crystal; symmetry; case; functional; result
monoclinic AsCd2Ge2P3; C2; titanium substituting for germanium; the study of a defect (r2SCAN, against HSE06's band edges); "defect's formation energy in mid-gap, under the growth that favours it 1.38 eV; defect's formation energy in mid-gap on its cheapest site, under the growth that favours it 1.38 eV"
La2O2(O2); C2/m; interstitial N; the study of a defect (r2SCAN, against HSE06's band edges); "defect's formation energy in mid-gap, under the growth that favours it 1.62 eV; interstitial's formation energy in mid-gap, from its element 0.59 eV"
SnSe5; C2/m; interstitial Li; the study of a defect (r2SCAN+rVV10, against HSE06's band edges); "defect's formation energy in mid-gap, under the growth that favours it -0.11 eV; interstitial's formation energy in mid-gap, from its element -2.29 eV"
orthorhombic Sc2Te3 (scandium(III) telluride); Fddd; hydrogen at an interstitial site; the study of a defect (r2SCAN+rVV10, against HSE06's band edges); defect's formation energy in mid-gap, under the growth that favours it 1.77 eV